(Be, Ge) co-doped layered hexagonal AlN with 8.33% Be and 8.33% Ge on the cation sites, layers held flat, stress-free, Al40Be4Ge4N48 SQS supercell, one configuration by r2SCAN+rVV10 -> average Bader charge of Al 2.53 e, average Bader charge of Be 1.75 e, average Bader charge of Ge 2.18 e, average Bader charge of N -2.43 e
HfO2/SiO2 on strained Si0.5Ge0.5(001) lattice-matched in plane to Si, Si atom (bonded to 2 O at 1.64 to 1.66 Å, 1 Si at 2.31 Å and 1 Ge at 2.33 Å; bonded to the added O; 0.8 Å into the Si0.5Ge0.5 from the Si0.5Ge0.5/SiO2 interface at the channel's upper face) at a Si dangling bond (backed by one Ge, one O and one Si) with added OH (charge 0; 0.2 Å into the amorphous SiO2 from the Si0.5Ge0.5/SiO2 interface at the channel's upper face) in a stack by r2SCAN ΔSCF on HSE06 geometries (remark: atoms' shifts narrowly missed their lab check; one small model of the interface; the alloy is an ordered stand-in; the frozen core made Si's shifts 12% too large in test molecules) -> Si 2p BE shift vs. the same atom without the defect 0.50 eV
MgF2(110) surface, ligand transfer F* + Sn(acac)2 → acac* + SnF(acac), which hands acac to a top Mg atom (originally bonded to 5 F), 1.58 nm² supercell by RPBE//r2SCAN+rVV10 (remark: r2SCAN+rVV10 missed its lab check on barriers; a lower path may exist; crowded by its periodic images; the saddle may be that of another motion) -> E_TS − E_intermediate 0.80 eV, E_TS relative to the separated reactants 1.36 eV, reverse barrier height referenced to an intermediate 0.11 eV
TiSi2(001) (Strukturbericht C54, clean surface), Si atom (bonded to 2 H and 2 N, and to Si and 2 Ti of the surface) of intact adsorbed SiH2(NHtBu)2, coverage = 0.64/nm2 by PBEsol ΔSCF on r2SCAN+rVV10 geometries (remark: its lab check passed, but had no case like this; the thin slab distorts; the surface is metastable, as it has a lower form; at best metastable, as a reacted form is lower) -> Si 2p3/2 binding energy (referenced to the Fermi level, calibrated to one measured line) 101.24 eV, Si 2p3/2 BE shift from the substrate signal 2.08 eV
amorphous InZnO_x (In/Zn = 1/5), O atom (bonded to 3 Zn; to 4 Zn without the defect; 2.52 Å from the defect) at an O vacancy (charge +2; the missing O was bonded to 1 In and 2 Zn; nearest metals In at 2.1 Å, Zn at 2.3 Å, Zn at 2.4 Å, Zn at 3.1 Å and Zn at 3.1 Å) by LAK on r2SCAN geometries (remark: such values missed their lab check; a learned potential made the glass) -> oxygen-17 quadrupolar coupling C_Q 2.35 MHz
amorphous In-Ga oxide (In:Ga = 1:2), O atom (bonded to 1 In and 2 Ga; 2.66 Å from the defect) at an O vacancy (charge +2; the missing O was bonded to 3 Ga; nearest metals Ga at 1.8 Å, Ga at 2.1 Å, Ga at 2.8 Å, In at 3.1 Å and Ga at 3.5 Å) by r2SCAN (remark: such values missed their lab check; a learned potential made the glass) -> oxygen-17 quadrupolar coupling C_Q -6.67 MHz, EFG asymmetry parameter η 0.55
aluminum–I bond-breaking step Al(N(CH3)2)I* → Al(N(CH3)2)* + I* on the Al-terminated D023 ZrAl3(110) slab by rev-vdW-DF2 (remark: this method puts whole depositions too far uphill) -> reaction energy with each species adsorbed separately 0.33 eV
HCl/Si-terminated NbSi2(10-12) with an Cl precoverage of 5.2 nm⁻², supercell area of 1.53 nm² by rev-vdW-DF2 -> Cl–H bond distance in the adsorbate 1.31 Å
wurtzite GaN, vacancy–phosphorus defect pair (V_N–P_N), defect charge -1, Cs point symmetry by HSE06 at r2SCAN's lattice -> ⟨d(P–Ga)⟩ over 4 Ga neighbors of the defect P 2.251 Å
reconstructed clean m-ZrO2(001) surface, recoil ejection of O from the surface, outermost O atom with 2 O-Zr bonds to the surface, recoil along the outward surface normal, 1.07 nm² cell, 0 K by RPBE on r2SCAN geometries (remark: not checked against measurements) -> unrelaxed removal energy of neutral O (all atoms fixed) 8.91 eV
zinc blende GaN with Ca on 16.7% of the cation sites and Sn on 16.7% of the cation sites, stress-free, one quasi-random Ga32Ca8Sn8N48 cell by r2SCAN+rVV10 -> average Bader charge of Ga 1.62 e, average Bader charge of Sn 1.97 e, average Bader charge of Ca 1.45 e, average Bader charge of N -1.65 e
α-cristobalite SiO2(101) with 4.9 × 10¹⁴ Cl atoms/cm², one impact of a neutral 25 eV Ar atom, normal incidence, aim point 0.1 Å from the highest-lying Si, line–atom distances 0.79 Å (Cl, 1.9 Å above top) and 0.10 Å (Si, at top), 0 K slab, depth = distance below the highest host atom, negative when above by r2SCAN molecular dynamics (remark: one trajectory, not a mean) -> potential energy change at 40.1 fs 2.52 eV, potential energy change at 51 fs 5.04 eV, potential energy change at 74.7 fs 11.51 eV, potential energy change at 131 fs 14.78 eV, potential energy change at 242 fs 11.95 eV, potential energy change at 315.5 fs 11.40 eV
O-site Cl in amorphous Ga-Zn mixed oxide ([Ga]:[Zn] = 1:2), site mean by DD-PBE0 (remark: a learned potential made the glass; not checked against measurements; some of its traps are shallow in r2SCAN, and may ionise in a larger cell) -> (+/−) thermodynamic transition level below the conduction band edge 0.10 eV
Si0.5Ge0.5(100) passivated with OH on the Si end and H on the Ge end of every dimer, switching sides from one dimer to the next in the row, C atom (in C2H5Zn; bonded to 3 H and C) of reacted ZnEt2 (split into C2H5Zn (on Ge and O) and C2H5 (on Si)), coverage = 0.82/nm2 by r2SCAN ΔSCF on r2SCAN+rVV10 geometries (remark: its lab check passed, but had no case like this; one random arrangement of the alloy; other products may be lower) -> E_B(C 1s) (adsorbate-free surface E_vac = 0, calibrated to one experimental line) 289.58 eV
H-terminated Ge(100)-(2×1), one H per dimer atom, after substituting Br for 1.6 H per nm², reaction H(surface) + 1/2 Br2(g) → Br(surface) + 1/2 H2(g), 1.28 nm² supercell by r2SCAN+rVV10 (remark: this method missed its lab check on metals) -> average reaction energy from zero to this coverage -1.41 eV
amorphous In-Zn oxide (In:Zn = 1:3), O atom (bonded to 2 In and 2 Zn; 2.71 Å from the defect) at an O vacancy with one H 3.5 Å away (charge -1; as H on metal; the missing O was bonded to 1 In and 3 Zn; the metals nearest to the vacant site are Zn at 1.5 Å, Zn at 2.0 Å, Zn at 2.1 Å, In at 2.1 Å and In at 3.5 Å) by r2SCAN (remark: not checked against measurements; a learned potential made the glass; it may ionize in a larger cell; metals trap two of the electrons, and in HSE06 such forms are almost never as stable as charge +1; without the cell's charged background, about 0.2 eV higher per unit of positive charge; with the core hole its sign may differ) -> O 1s XPS binding energy shift (initial-state approximation) referenced to the mean of all O sites in the defect-free film 0.39 eV, initial-state O 1s core-level binding energy shift relative to the same atom in the defect-free structure 0.12 eV
gaseous Zn(NEtMe)2, name: bis(ethylmethylamido)zinc by binary-encounter-Bethe (BEB) theory on G0W0 levels//ωB97X-D3(BJ) (remark: this method missed its lab check) -> peak value of the total electron ionisation cross-section Q_ion 25.8 Å²
Ge-doped α-Ga2O3 (R-3c) with 6.25% of the Ga sites substituted (2.6×10²¹ cm⁻³), non-SOC calculation, ordered array of neutral impurities, host at its undoped r2SCAN lattice constants by LAK on r2SCAN geometries (remark: not checked against measurements) -> ε_F − ε_c for the undoped host with a jellium background at matched electron concentration 1.792 eV
substitutional H (Ru site, 0.2 Å deep) in Ru/Si-terminated RuSi(110) (CsCl prototype), side-of-vacancy site for H, vacancy formation energy included by BEEF-vdW on rescaled rev-vdW-DF2 geometries (remark: the same calculation in rev-vdW-DF2 missed its lab check on pure metals) -> E_f(H_Ru) with μ_H = ½ E(H2, g) and μ_Ru from bulk Ru 1.48 eV, energy change on moving the impurity to this site from an equivalent site 4.2 Å below the surface -1.64 eV
single Pt adatom on the Ta(100) surface by transition-state theory on RPBE with r2SCAN+rVV10's prefactor (remark: the same calculation in r2SCAN+rVV10 missed its lab check on barriers; the prefactor is assumed, and may be tenfold off) -> exchange rate per path with a surface atom at 25 °C 5.1e-22 s⁻¹, exchange rate per path with a surface atom at 100 °C 2.9e-15 s⁻¹, exchange rate per path with a surface atom at 250 °C 1.4e-07 s⁻¹, exchange rate per path with a surface atom at 400 °C 0.0026 s⁻¹
adsorbate-free In2O3(111) in the bixbyite structure, surface In atom (bonded to 5 O, and to O of the adsorbate; 0.8 Å below the adsorbate-free surface's top heavy atom; one of 2 alike) beside intact adsorbed HCOOH, coverage = 0.56/nm2 by HSE06 ΔSCF on r2SCAN+rVV10 geometries (remark: at best metastable, as a reacted form is lower; a bond of the surface opens) -> In 3d5/2 BE shift from the substrate signal -0.31 eV
free-standing (001) slab of polar orthorhombic (Pca21) Hf0.5Zr0.5O2 with 4 cation layers, polar c axis, layer-by-layer Hf/Zr ordering, 2 adsorbed H2O per face per 26 Å² surface unit cell by r2SCAN+rVV10 (remark: not checked against measurements; it may have no barrier to the lower form; only metastable) -> cation interlayer relaxation Δd_1,2 vs. bulk (counted from the P+ surface) 2.3 %, cation interlayer relaxation Δd_2,3 vs. bulk (counted from the P+ surface) 0.3 %, cation interlayer relaxation Δd_3,4 vs. bulk (counted from the P+ surface) 6.4 %
amorphous InGaZnO4, In atom (bonded to 5 O; 3.77 Å from the defect) at interstitial H (charge +1; as a hydroxyl; nearest metals Ga at 2.3 Å, In at 2.5 Å, Zn at 2.5 Å, In at 2.8 Å and In at 3.4 Å) by r2SCAN (remark: such values missed their lab check, which had only other elements; a learned potential made the glass; includes a lasting rearrangement of the glass) -> ¹¹⁵In C_Q -229 MHz, EFG asymmetry parameter η 0.40
wurtzite AlN (space group P63mc), mercury substituting for aluminum (Hg_Al), charge +1, spin 1, about Cs symmetry, nucleus: Al with 4 N at 1.87 to 1.92 Å, 1.92 Å from the atom with the most spin by HSE06 -> ²⁷Al quadrupolar coupling constant 6.51 MHz, EFG asymmetry parameter η 0.29, net spin within the atom's Voronoi cell 0.000 electrons, PAW-sphere s spin population of the atom -0.002 electrons, net p-electron spin within the atom's projector augmented-wave sphere -0.003 electrons, atomic d spin population ρ_d (PAW sphere) 0.003 electrons